At the a calculation of effective masses (r2SCAN on HSE06's structure, without spin-orbit coupling) level, Li2GaGeO3N [Pmn2_1] shows a vertical energy spacing from the valence band edge to the next band below of 0.17 eV.
At the a calculation of effective masses (r2SCAN on HSE06's structure, without spin-orbit coupling) level, Al(SeO4)F [C2/c] shows a vertical energy spacing from the valence band edge to the next band below of 0.35 eV.
At the a calculation of effective masses (r2SCAN on HSE06's structure, without spin-orbit coupling) level, BiAsO3 [P2_1/c] shows a vertical energy spacing from the valence band edge to the next band below of 0.35 eV.
At the r2SCAN+rVV10 level, AlSi4C4N [R3m] shows a vertical energy spacing from the valence band edge to the next band below of 0.00 eV, a smallest separation ΔE_min to the next band for near-edge hole states of 0.00 eV and a splitting between the spin-up and spin-down valence band maxima of 0.00 eV.
At the a calculation of effective masses (r2SCAN on HSE06's structure, without spin-orbit coupling) level, lithium gallium oxide [Pmc2_1] shows a vertical energy spacing from the valence band edge to the next band below of 0.04 eV.
According to a calculation of effective masses (r2SCAN on HSE06's structure, without spin-orbit coupling), Lu2Sn2O7 [P41212] has a vertical energy spacing from the valence band edge to the next band below of 0.00 eV.
According to a calculation of effective masses (r2SCAN on HSE06's structure, without spin-orbit coupling), Zr3SnO8 [P2] has a vertical energy spacing from the valence band edge to the next band below of 0.21 eV.